First-principles data

Crystal, Symmetry, System, Theory, Remark, Pairing energy for Si_Hf⁺ + Ta_Hf⁺ + h⁺ → (Si_Hf–Ta_Hf)³⁺ (energy cost of separating the pair) [eV]
o-hafnium oxide, Pca2₁, Si-Ta pair (Si_Hf–Ta_Hf), HSE06, the host may rearrange around Si_Hf–Ta_Hf(+3), 0.25